DFT results

| Crystal | Symmetry | Method | Remark | Result |
|---|---|---|---|---|
| BaHo2S4 | Pnma | r²SCAN+rVV10 | 4f levels left out | calculated direct gap Eg^dir 2.03 eV |
| WNpTlO₆ | C2/m, #12 | HSE06 | - | calculated direct gap Eg^dir 2.01 eV |
| EuP5O14 | P21/c | HSE06 | - | calculated direct gap Eg^dir 3.44 eV |
| RhCuF₅ | C2/c, #15 | r²SCAN+rVV10 | - | calculated direct gap Eg^dir 0.72 eV |
| Hg2CdO2(SeO4) | P-1 | HSE06 | - | calculated direct gap Eg^dir 2.75 eV; bandgap calculated with spin–orbit coupling (SOC) 2.69 eV; calculated minimum direct band gap with spin-orbit coupling 2.76 eV |
| C₁₄H₁₄N₄O₂ | P1̄, #2 | HSE06 | - | calculated direct gap Eg^dir 4.84 eV; bandgap calculated with spin–orbit coupling (SOC) 4.84 eV |
| ZrFeSbO₆ | P312, #149 | HSE06 | - | calculated direct gap Eg^dir 3.58 eV; bandgap calculated with spin–orbit coupling (SOC) 3.55 eV |
| PoCl6F2 | P-1 | HSE06 | - | calculated direct gap Eg^dir 1.63 eV; bandgap calculated with spin–orbit coupling (SOC) 1.24 eV; calculated minimum direct band gap with spin-orbit coupling 1.25 eV |